With transition-state theory on r²SCAN+rVV10, we obtain for the reaction [C2H5O]* + MoF6 → F* + [C2H5O]MoF5 at a full inhibitor layer of ethanol (bound by EtOH + OH* → C2H5O* + H2O; 3.4 per nm²), less one molecule per cell, on amorphous SiO<sub>2</sub> film surface with an areal OH density of 4.1/nm² (in-plane cell area 1.45 nm², pressure of the gas 10 Pa) (remark: not checked against measurements; one patch of a glass that a learned potential made; the slab has a lower form; with estimated vibrations) a log10 of the forward prefactor in s⁻¹ at 400 °C, with the adsorbed state as the initial state of 10.5 and a lg(k/s⁻¹) for the reaction starting from the adsorbed state, 400 °C of 3.1.
Calculations on the reaction OH* + PhSH → SPh* + H2O (PhSH = benzenethiol) on amorphous HfO<sub>2</sub> film surface with an areal OH density of 6.7/nm² (in-plane cell area 1.19 nm², pressure of the gas 10 Pa) with transition-state theory on r²SCAN+rVV10 (remark: this method missed its lab check on sticking probabilities; an approximate top, which may be no true saddle; one patch of a glass that a learned potential made; with estimated vibrations) yield a log10 of the forward prefactor in s⁻¹ at 250 °C, with the adsorbed state as the initial state of 12.1 and a lg(k/s⁻¹) for the reaction starting from the adsorbed state, 250 °C of 12.0.
Calculations on the reaction Ru(EtCp)(NC4H4) → Ru(EtCp)* + NC4H4* (Ru(EtCp)(NC4H4) = (ethylcyclopentadienyl)(pyrrolyl)ruthenium) at a full inhibitor layer of acetic acid (bound by AcOH → C2H3O2* + ½ H2; 7.6 per nm²) on Ru(0001) (clean surface) (in-plane cell area 1.57 nm², pressure of the gas 10 Pa) with transition-state theory on r²SCAN+rVV10 (remark: not checked against measurements; a structure isn't fully relaxed; a surface atom is drawn up, over an unknown barrier; from a constrained structure, not a true saddle; its electronic state is in doubt; the inhibitors move aside, over an unknown barrier; with estimated vibrations) yield a log10 of the forward prefactor in s⁻¹ at 250 °C, with the adsorbed state as the initial state of 12.9 and a lg(k/s⁻¹) for the reaction starting from the adsorbed state, 250 °C of -63.9.
Calculations on the reaction [C2H3O2]* + HfCp(OMe)3 → OMe* + [C2H3O2]Hf(C5H5)(OMe)2* (HfCp(OMe)3 = (cyclopentadienyl)trimethoxohafnium) at a full inhibitor layer of acetic acid (bound by AcOH → C2H3O2* + ½ H2; 7.4 per nm²), less one molecule per cell, on bare W(110) (1.48 nm² cell, gas at 10 Pa) with transition-state theory on r²SCAN+rVV10 (remark: not checked against measurements; from a constrained structure, not a true saddle; with estimated vibrations) yield a log10 of the forward prefactor in s⁻¹ at 250 °C, with the adsorbed state as the initial state of 7.1 and a lg(k/s⁻¹) for the reaction starting from the adsorbed state, 250 °C of -35.9.